DFT results

Within r2SCAN, the (112̄0) face of Ga₃N₂P (No. 156) (6.8 Å film) is found to have an ionization potential of 5.4 eV. PtPd3Bi8 (R-3) was studied in PBEsol, where its theoretical band gap E_g equals 0.0 eV.